Calculated properties

1. Pd5YCaGe2 in No. 123, arsenic incorporated on the germanium sublattice (AsGe), 1 in 8: optB88-vdW (remark: doubtful: it includes the strain energy of another functional's geometry) substitutional energy -0.18 eV
2. Al5Rh4Nb in No. 123, tantalum incorporated on the niobium sublattice (TaNb), 1 in 4: optPBE-vdW (remark: doubtful: it includes the strain energy of another functional's geometry) substitutional energy 0.19 eV
3. A15 SnTa3, beryllium incorporated on the tin sublattice (BeSn), 1 in 8: DFT-r2SCAN substitutional energy 1.31 eV
4. Nb5Ba2O9 in No. 123, tantalum incorporated on the niobium sublattice (TaNb) (5-fold site), 1 in 10: r²SCAN+SOC (remark: doubtful: it includes the strain energy of another functional's geometry) substitutional energy 0.02 eV
5. CsCl-type iron monosilicide, germanium incorporated on the iron sublattice (GeFe), 1 in 16: DFT-r2SCAN substitutional energy 5.46 eV
6. Rb4CdCl6 in R-3c, Cs substituting for Rb (8-fold site), 1 in 16: PET-MAD-S 1.6 (machine-learned potential) substitutional energy -0.06 eV
7. SnInZr2 in No. 123, lead incorporated on the indium sublattice (PbIn), 1 in 8: DFT (LDA) (remark: doubtful: it includes the strain energy of another functional's geometry) substitutional energy 0.54 eV
8. CuB4O7 (copper tetraborate) in No. 63, germanium incorporated on the boron sublattice (GeB) (site 2 of 2), 1 in 16: SOGGA (remark: doubtful: it includes the strain energy of another functional's geometry) substitutional energy 3.33 eV
9. RhIrY2 in No. 225, palladium incorporated on the iridium sublattice (PdIr), 1 in 8: PET-OMat-S (machine-learned potential) substitutional energy -0.09 eV
10. Ni7Co2Fe2Mn in No. 123, platinum incorporated on the cobalt sublattice (PtCo), 1 in 8: PET-OMat-S (machine-learned potential) substitutional energy -0.39 eV
11. CaPt4Au8 in C2/m, Ag substituting for Au (next to 6 Au and 4 Pt), 1 in 16: vdW-DF-cx (remark: doubtful: it includes the strain energy of another functional's geometry) substitutional energy 0.06 eV
12. GaTi2C MAX phase in No. 194, fluorine incorporated on the carbon sublattice (FC), 1 in 8: DFT (LDA) (remark: doubtful: it includes the strain energy of another functional's geometry) substitutional energy -1.75 eV